Simulation summary

Task: estimate the r2SCAN+rVV10 with HSE06 band edges result for CaSc2O4(100) with a monoclinic Ga2O3(100) overlayer.
Answer: valence band lineup (Ga2O3 measured from CaSc2O4) -1.06 eV and conduction band lineup (Ga2O3 measured from CaSc2O4) -2.08 eV

Q: What does r²SCAN give for FeCo2Sn3 (Pmma)?
A: The magnetization M is 0.00 Bohr magnetons per atom.

Q: What does r²SCAN give for Au on top of CdS(000-1)?
A: The interfacial energy per unit area (γ_int) is 0.537 J/m².

Task: estimate the HSE06 with spin–orbit coupling result for InP/In0.4375Al0.5625As on InP(001).
Answer: conduction band lineup (In0.4375Al0.5625As measured from InP) 0.310 eV, valence band lineup (InP measured from In0.4375Al0.5625As) -0.167 eV, computed band gap E_g of InP 1.38 eV and computed band gap E_g of In0.4375Al0.5625As 1.53 eV

Task: estimate the r2SCAN+rVV10 with HSE06 band edges result for F-43m GaP(110) on Fm-3m CaF2(110).
Answer: valence band lineup (GaP measured from CaF2) 5.81 eV and conduction band lineup (GaP measured from CaF2) -1.47 eV

Task: estimate the r2SCAN+rVV10 with HSE06 band edges result for I4/mmm SnF4(001) on C2/m Gd3BiO3(100) (remark: 4f levels left out).
Answer: valence band lineup (SnF4 measured from Gd3BiO3) -6.58 eV and conduction band lineup (SnF4 measured from Gd3BiO3) -1.66 eV

Q: What does r2SCAN+rVV10 give for the 1L-α-In2Se3 (octahedral In down)/Pt(110) interface?
A: The work per unit area to rigidly separate the interface is 1.68 J/m², the interfacial spacing is 2.12 angstrom, the contact work function is 5.31 eV and the vacuum level with the sheet relative to that without it is -1.28 eV.

Task: estimate the r2SCAN+rVV10 with HSE06 band edges result for AlP(110) with an AuBr(001) overlayer.
Answer: valence band lineup (AuBr measured from AlP) 0.431 eV and conduction band lineup (AuBr measured from AlP) 0.669 eV

Task: estimate the r2SCAN+rVV10 result for the BiS2 homobilayer.
Answer: W_sep 0.373 J/m², shear stiffness 19.8 GPa/nm and interlayer distance between facing atomic planes 1.80 angstrom

Q: What does r2SCAN+rVV10 with HSE06 band edges give for BeTe(110) with an Ag2GeS3(100) overlayer?
A: The valence band lineup (Ag2GeS3 measured from BeTe) is -1.09 eV and the conduction band lineup (Ag2GeS3 measured from BeTe) is -1.86 eV.

Q: What does r2SCAN+rVV10 give for hexagonal La(0001) grown on RuO2(110)?
A: The ideal work of separation is 4.93 J/m², the shortest interatomic distance across the interface is 2.24 angstrom and the ΔΦ (La relative to RuO2) is -2.06 eV.

Task: estimate the r²SCAN result for Ca in Pt at 500 K.
Answer: strongest segregation energy -1.67 eV and change in crystal volume due to one solute atom 5.39 Å^3